DFT results

r2SCAN+rVV10//rev-vdW-DF2 run on reaction MoO* → Mo* + O* on Mo/Si-terminated tetragonal MoSi2(110) (remark: this method puts whole depositions too far uphill) finished: ΔEr (each adsorbed species calculated separately) = 0.21 eV